When Pt_Ru substitutional defect in amorphous Ru46W28N26 (average over sites) is calculated with RPBE on r²SCAN geometries (remark: not checked against measurements; a learned potential made the glass; only 1 site gave a value; sites were chosen for an easy hop of the host's atom), the binding energy to a neighbouring Ru vacancy (positive if they attract) is 0.08 eV.
When K on Ru's site in amorphous Ru80P20 (mean over sites) is calculated with DFT-r2SCAN (remark: not checked against measurements; a learned potential made the glass; only 1 site gave a value; sites were chosen for an easy hop of the host's atom), the binding energy to a neighbouring Ru vacancy (positive if they attract) is 1.11 eV.
We ran RPBE on r²SCAN geometries on Ge_Ru substitutional defect in amorphous Ru72B28 (average over sites) (remark: not checked against measurements; a learned potential made the glass; some hops don't start from their lowest state; some hops differ from the host atom's; sites were chosen for an easy hop of the host's atom) and found that its binding energy to a neighbouring Ru vacancy (positive if they attract) is 0.35 eV.
We ran RPBE on r²SCAN geometries on Be_Ru substitutional defect in amorphous Ru50Zr50 (average over sites) (remark: not checked against measurements; a learned potential made the glass; sites were chosen for an easy hop of the host's atom) and found that its binding energy to a neighbouring Ru vacancy (positive if they attract) is -0.16 eV and its barrier to hop into a neighbouring Ru vacancy is 1.28 eV.
When Pd_Ru substitutional defect in amorphous Ru50Zr50 (average over sites) is calculated with RPBE on r²SCAN geometries (remark: not checked against measurements; a learned potential made the glass; sites were chosen for an easy hop of the host's atom), the binding energy to a neighbouring Ru vacancy (positive if they attract) is 0.00 eV and the barrier to hop into a neighbouring Ru vacancy is 0.75 eV.
We ran DFT-r2SCAN on Sn on Ru's site in amorphous Ru46W28N26 (mean over sites) (remark: not checked against measurements; a learned potential made the glass; only 1 site gave a value; sites were chosen for an easy hop of the host's atom) and found that its binding energy to a neighbouring Ru vacancy (positive if they attract) is 0.68 eV.